the entrance-channel complex of gas-phase protonolysis, MoO2F2 + CH3CH(CH3)OH → MoO2(CH3CH(CH3)O)F + HF (singlet) was studied in ωB97X-D3(BJ), where its H-F distance (bond that the reaction forms) equals 2.17 Å and its H-F Mayer bond order (bond that the reaction forms) equals 0.00.